Computed values

Compound  Space group  System  Method  Remark  Result
beta-silicon nitride  P63/m, no. 176  chromium-on-silicon substitution (CrSi), neutral, 2 unpaired electrons, averaged over directions  r²SCAN + T-matrix and Boltzmann transport  this method missed its lab check; leaves out scattering by the defect's spin or reorientation; this method makes the pure crystal's conductivity far too high; a defect's relative effect may be much too large  critical defect density nc for a 10% loss of lattice thermal conductivity (LTC) at room temperature 7.1e+18 per cm³; critical defect density nc for a 50% loss of lattice thermal conductivity (LTC) at room temperature 1.1e+20 per cm³
atomic N adlayer on W(110)  -  1.14 nm² cell  optB88-vdW//rev-vdW-DF2  the surface itself rearranges  E_f per adsorbate at 14.9 nm⁻² (average, referenced to N2(g)) -1.20 eV; E_f per adsorbate at 15.8 nm⁻² (average, referenced to N2(g)) -1.08 eV
ordered Hf0.5Zr0.5O2  Cmmm, no. 65  titanium-on-zirconium substitution (TiZr)  DFT-HSE06  less sure for a partly filled d or f shell; the host's gap may be too narrow; this method missed its lab check  (0/−1) charge transition level above the VBM 3.58 eV; (0/−1) charge transition level below the CBM 1.74 eV
A-type lanthanum oxide  -  oxygen monovacancy (VO), on the O site with 4 La neighbours at a mean 2.39 Å, net spin 1 μB at charge -1 and 2 μB at charge -2, in a metastable form at charge -1  HISS  one charge is never the lowest (negative U); the spin is unsure; such barriers missed their lab check, and real ones can be far lower  classical electron capture barrier at charge -1 from the configuration coordinate diagram 0.04 eV; electron capture barrier from Marcus theory (initial charge state -1) 0.04 eV